Computed values

r²SCAN run on Ag3 Cu1 Zr8 (P4/mmm) finished: mean atoms-in-molecules (AIM) charge on Cu = -1.28 e, mean atoms-in-molecules (AIM) charge on Ag = -1.18 e
r2SCAN+rVV10 run on Br3 Cs8 I3 O1 (R-3m) finished: EFG tensor eigenvalue Vzz for O = 0.048 ×10²¹ V/m², O quadrupolar asymmetry parameter ηQ = 0.00, O NQCC (absolute value) = 0.030 MHz, max. NQR freq. (O) = 0.009 MHz, EFG tensor eigenvalue Vzz for I = 3.35 ×10²¹ V/m², I quadrupolar asymmetry parameter ηQ = 0.36